{"compound": "Ta6MoCo5", "space_group": "Immm", "method": "r²SCAN", "remark": "not the ground state", "cell volume per atom [Å³/atom]": 14.9}
{"compound": "InSbSSe2", "space_group": "P3m1", "method": "M05-2X", "energy at which optical absorption first reaches 10 per micrometre [eV]": 3.639, "reflectance at 589 nm [%]": 27.21, "refractive index at a wavelength of 589 nm": 3.181, "extinction coefficient κ (λ = 589 nm)": 0.000, "refractive index at a wavelength of 193 nm": 2.283, "extinction coefficient κ (λ = 193 nm)": 3.438}
{"compound": "Mg2Y3Sn", "space_group": "P-3m1", "system": "-1.2% biaxial strain in the (0001) plane", "method": "r²SCAN", "DOS within ~0.2 eV of EF [states/eV per atom]": 0.590, "E_strain [meV per atom]": 3.391, "average in-plane stress (tensile positive) [GPa]": -1.735}
{"compound": "ZrNi2In5", "space_group": "I4/mmm", "method": "r²SCAN", "cell volume per atom [Å³/atom]": 18.7}
{"compound": "AgCo", "space_group": "P4/mmm", "method": "LDA", "theoretical bandgap [eV]": 0.00}
{"compound": "V2Cu3Ni3", "space_group": "Pmmm", "method": "PET-OMat-S (machine-learned potential)", "polycrystalline shear modulus in the Voigt-Reuss-Hill approximation [GPa]": 43.23, "Hill-averaged Young's modulus [GPa]": 118.9, "polycrystalline Poisson's ratio ν (Hill average)": 0.376, "speed of sound (longitudinal, polycrystalline) [km s⁻¹]": 5.184, "transverse acoustic velocity vT in polycrystalline form [km s⁻¹]": 2.315, "Debye characteristic temperature from elastic data [K]": 339.1}
{"compound": "NbSn2S2Se4", "space_group": "P3m1", "method": "LDA", "DOS within ~0.2 eV of EF [states/eV per atom]": 0.599}
{"compound": "Ta6NiAl", "space_group": "Pm-3", "method": "PET-OMat-S (machine-learned potential)", "speed of sound (longitudinal, polycrystalline) [km s⁻¹]": 4.438, "transverse acoustic velocity vT in polycrystalline form [km s⁻¹]": 2.380, "Debye characteristic temperature from elastic data [K]": 307.6}
{"compound": "LiNa2AgO2", "space_group": "I4/mmm", "method": "MS0", "conduction-band effective mass [m_0]": 0.91}
{"compound": "GaB7N8", "space_group": "Imm2", "method": "r2SCAN+D3(BJ)", "hole effective mass mh* harmonically averaged over directions [m_0]": 0.785}
{"compound": "Al2SbP", "space_group": "I-42d", "method": "HSE06", "theoretical direct gap Eg,dir [eV]": 1.353, "optical transition energy (median) [eV]": 4.990}
{"compound": "ScCu3O6", "space_group": "Cmmm", "system": "-1.5% uniaxial strain along [010], other dimensions held", "method": "r²SCAN", "mean nearest-neighbor separation [Å]": 1.885, "shortest Cu–neighbor distance in the first coordination shell [Å]": 1.807, "longest Cu–neighbour distance in the first coordination sphere [Å]": 1.994}
{"compound": "MnRhNiIn", "space_group": "Pmmm", "method": "LDA", "Debye characteristic temperature from elastic data [K]": 376.8}
{"compound": "Ba2Cu4Sn3Bi", "space_group": "P-4m2", "system": "+1% biaxial strain in the (100) plane", "method": "r²SCAN", "remark": "doubtful", "DOS within ~0.2 eV of EF [states/eV per atom]": 0.513}
{"compound": "C2H6Zn", "space_group": "P2_1/c", "system": "at 2 GPa", "method": "MACE-MPA-0+D3(BJ) (machine-learned potential)", "remark": "doubtful: it relaxed to a cell whose proportions differ from the given one's by over 8%", "cell volume per atom [Å³/atom]": 9.4}
{"compound": "TaPd8", "space_group": "I4/mmm", "method": "HSE06", "remark": "without LO-TO splitting", "highest-frequency Γ mode without LO–TO splitting [1/cm]": 215}